Simulation summary

Q: What does RPBE give for adsorbed O<sub>2</sub> on bare W(110) (molecular adsorption, coverage 0.88 nm⁻²) (remark: the same calculation in r2SCAN+rVV10 missed its lab check; at best metastable, as a reacted form is lower in r2SCAN+rVV10)?
A: The adsorption energy (negative if bound) is -1.21 eV.

Q: What does rev-vdW-DF2//r²SCAN+rVV10 give for AlMe2Cl adsorbed on amorphous HfO2 with 6.7 F per nm² (molecular adsorption, coverage 0.84 nm⁻²) (remark: not checked against measurements; one small patch, and a learned potential made the glass; counts from the monomer, though the vapour can be largely dimers; the surface is metastable, as it has a lower form)?
A: The adsorption energy (negative if bound) is -1.68 eV.

Task: estimate the r²SCAN+rVV10//rev-vdW-DF2 result for Zn(C2H5)2 adsorbed on Ir(111) (remark: the same calculation in rev-vdW-DF2 missed its lab check; some starts fell apart, so it may be short-lived).
Answer: adsorption energy (negative if bound) -2.52 eV and formation energy (against Zn(s), CH4(g) and H2(g)) 1.70 eV

Q: What does RPBE-D3//r²SCAN+rVV10 give for TiI₄/Si(100)-(2×1)-Cl (one Cl bonded to each dimer atom) (coverage 0.85 per nm², intact) (remark: not checked against measurements; at best metastable, as a reacted form is lower in r2SCAN+rVV10)?
A: The adsorption energy (negative if bound) is -0.41 eV.

Q: What does ωB97M-V//r²SCAN+rVV10 give for C<sub>2</sub>H<sub>6</sub> on the Ge(100)-(2×1):Cl surface, one Cl on every dimer atom (molecular adsorption, coverage 0.78 nm⁻²) (remark: not checked against measurements)?
A: The adsorption energy (negative if bound) is -0.18 eV.

Q: What does RPBE-D3//r²SCAN+rVV10 give for O<sub>2</sub>(ads) on freestanding ML-WS<sub>2</sub> (molecular adsorption, coverage 0.72 nm⁻²) (remark: not checked against measurements)?
A: The adsorption energy (negative if bound) is -0.10 eV.

Q: What does r²SCAN+rVV10 give for WCl<sub>5</sub> adsorbed at the fluorinated (0001) face of α-Al<sub>2</sub>O<sub>3</sub>, 15.3 bridging F per square nanometre (molecular adsorption, coverage 0.73 nm⁻²) (remark: not checked against measurements)?
A: The adsorption energy (negative if bound) is -0.39 eV.

Q: What does rev-vdW-DF2//r²SCAN+rVV10 give for HfCp2Me2 adsorbed on dried amorphous SiO2, with strained, exposed Si and 1.4 free OH per nm² (molecular adsorption, coverage 0.69 nm⁻²) (remark: the same calculation in r2SCAN+rVV10 missed its lab check; one small patch, and a learned potential made the glass; the surface is metastable, as it has a lower form; at best metastable, as a reacted form is lower in r2SCAN+rVV10)?
A: The adsorption energy (negative if bound) is -1.20 eV.

Task: estimate the r²SCAN+rVV10//rev-vdW-DF2 result for H2 adsorbed on Ru(0001) precovered with 1.3 chd per nm² (1.59 nm² cell, chd: 1,3-cyclohexadiene) (remark: the same calculation in rev-vdW-DF2 missed its lab check on clean surfaces; the search may have missed a lower arrangement of the layer).
Answer: adsorption energy (negative if bound) -0.65 eV

Q: What does RPBE//rev-vdW-DF2 give for H2 adsorbed on Mo(110) precovered with 8.0 H per nm² (1.12 nm² cell) (remark: the same calculation in rev-vdW-DF2 missed its lab check on clean surfaces; it may split as it lands)?
A: The adsorption energy (negative if bound) is -0.09 eV and the change in adsorption energy from the clean surface (positive if weaker) is 0.12 eV.

Task: estimate the r²SCAN+rVV10 result for atomic H adsorbed on fluorinated anatase TiO2(001), with 4.7 terminal F per nm² (coverage of 0.78 nm⁻²) (remark: not checked against measurements; a self-trapped state could be lower; the gap nearly closes, so it's sensitive to the cell and method; distant slab atoms move, so it may depend on the cell's size; the real surface's reconstruction is left out).
Answer: adsorption energy (negative if bound) -2.03 eV and adsorption energy (against half a free H2 molecule) 0.31 eV

Task: estimate the rev-vdW-DF2 result for adsorbed HCOOH on Rh(111) with preadsorbed CO at 6.0 per nm² (surface cell area 1.01 nm²) (remark: this method missed its lab check on clean surfaces).
Answer: adsorption energy (negative if bound) -0.99 eV

Q: What does rev-vdW-DF2 give for Al(N(CH3)2)3 adsorbed on Al-terminated γ-TiAl(110) (remark: this method missed its lab check)?
A: The adsorption energy (negative if bound) is -2.71 eV and the formation energy (against Al(s), CH4(g), NH3(g) and H2(g)) is 2.27 eV.

Task: estimate the r²SCAN+rVV10 result for C<sub>2</sub>H<sub>4</sub> on β-Si<sub>3</sub>N<sub>4</sub>(0001) with surface coverages of 6.0 OH/nm² and 6.0 NH/nm² (molecular adsorption, coverage 0.67 nm⁻²) (remark: not checked against measurements; the surface is metastable, as it has a lower form).
Answer: adsorption energy (negative if bound) -0.29 eV

Task: estimate the r²SCAN+rVV10 result for CO2 adsorbed on fluorinated monoclinic ZrO2(-111), with 18.0 F per nm² (coverage 0.75 per nm², intact) (remark: not checked against measurements; the surface is metastable, as it has a lower form).
Answer: adsorption energy (negative if bound) -0.38 eV

Task: estimate the r²SCAN+rVV10 result for Si<sub>2</sub>H<sub>6</sub> on Cl-terminated Si<sub>0.5</sub>Ge<sub>0.5</sub>(100)-(2×1), with one Cl per dimer atom (molecular adsorption, coverage 0.82 nm⁻²) (remark: not checked against measurements; one random arrangement of the alloy; at best metastable, as a reacted form is lower in r2SCAN+rVV10).
Answer: adsorption energy (negative if bound) -0.23 eV

Q: What does RPBE//rev-vdW-DF2 give for AlI adsorbed on (110)-oriented, Al/Ni-terminated NiAl after prior adsorption of 3.2 I atoms per nm² (surface cell area 0.94 nm²) (remark: the same calculation in rev-vdW-DF2 missed its lab check on clean surfaces)?
A: The adsorption energy (negative if bound) is -2.16 eV and the change in adsorption energy from the clean surface (positive if weaker) is -0.11 eV.

Q: What does rev-vdW-DF2 give for SiHCl3 adsorbed on Ru/Si-terminated CsCl-type RuSi(110) (remark: this method missed its lab check; some starts fell apart, so it may be short-lived)?
A: The adsorption energy (negative if bound) is -0.39 eV and the formation energy (against HCl(g), SiH4(g) and H2(g)) is -2.81 eV.

Task: estimate the CCSD(T)-corrected RPA+rSE//r²SCAN+rVV10 result for HfCl<sub>4</sub> adsorbed on H-terminated 4H-SiC(0001), with one H on each top Si atom (molecular adsorption, coverage 1.02 nm⁻²) (remark: not checked against measurements; the cluster correction is less sure than usual).
Answer: adsorption energy (negative if bound) -0.30 eV